compound & case & theory & remark & shortest O–O bond length [Å] & largest bonded O–O distance [Å] & height h above the top non-H atom of the adsorbate-free slab [Å] \\
\hline
hydroxylated α-cristobalite SiO2(101) (single silanols, 4.9 OH/nm²) & O atom (in C9H17HfN2O3; bonded to 2 O) of the adsorbed product of the step O-Hf(C5H5)(NMe2)2* + O3 → O-Hf(NMe2)2(C5H5O3)* (earlier: HfCp(NMe2)3 binds at O-H and loses NMe2 as HNMe2), adsorbate coverage of 0.61 per nm² & r²SCAN+rVV10 & the product may have lower forms & 1.44 & 1.45 & 3.0 \\
Ru(0001) surface with a 1/4 ML p(2×2) oxygen adlayer in hcp hollow sites & O atom (bonded to 2 O) of intact adsorbed O3, adsorbate coverage of 0.99 per nm² & r²SCAN+rVV10 & at best metastable, as a reacted form is lower & 1.38 & 1.47 & 1.5 \\
HfO2(-111) (monoclinic, hydroxylated, 2.3 terminal OH nm⁻² + 2.3 bridging OH nm⁻²) & O atom (bonded to 2 O) of intact adsorbed O3, adsorbate coverage of 0.76 per nm² & r²SCAN+rVV10 & - & 1.26 & 1.31 & 1.2 \\